Computed values

| formula | system | theory | remark | XPS chemical shift of Hf 4f7/2 from the substrate component [eV] |
|---|---|---|---|---|
| fluorinated (-111) face of monoclinic-phase HfO2 carrying 18.3 fluorine atoms per square nanometer | surface Hf atom (bonded to 3 O and 4 F, and to F of the adsorbate; 2.1 Å below the adsorbate-free surface's top heavy atom) beside intact adsorbed HF, θ = 0.76 nm⁻² | PBEsol ΔSCF on r2SCAN+rVV10 geometries | its lab check passed, but had no case like this; the surface is metastable, as it has a lower form; a bond of the surface opens; less sure for a transition metal in a compound | 1.05 |